Task: estimate the ωB97X-D3(BJ) result for the oxidative addition reaction Ir(CH₂CHCH₂)(CO)₂ + H₂ → IrH₂(CH₂CHCH₂)(CO)₂ in the gas phase.
Answer: Hirshfeld charge on the Ir in the product 0.06 e